{"formula": "(10-14) facet of NiCl2", "case": "top Ni atom (originally bonded to 5 Cl) carrying 1 acnac (the surface has 1 Cl fewer; acnac = 4-iminopent-2-en-2-olate), 1.44 nm² supercell", "xc": "r2SCAN+rVV10", "atomic charge of Ni from Bader analysis [e]": 1.08, "Σq_Bader over the ligands [e]": -0.43, "outward atomic displacement of Ni [angstrom]": 0.16, "bond length from the Ni atom to its nearest bonded surface atom [angstrom]": 2.37, "number of bonds still linking the Ni atom to the surface": 4}